DFT results

substitutional nitrogen on the sulfur sublattice of a suspended 2H-MoS₂ monolayer at 2% compressive biaxial strain by HSE06 hybrid DFT (remark: such sites, shapes and spins missed their lab check) => total magnetic moment (spin only) in charge state +1 0.0 Bohr magnetons, dNN(N–Mo), q = +1 1.95 Å, net Bader charge of N in the +1 charge state -1.09 e, total magnetic moment (spin only) in charge state 0 1 Bohr magnetons, dNN(N–Mo), q = 0 1.98 Å, net Bader charge of N in the 0 charge state -1.09 e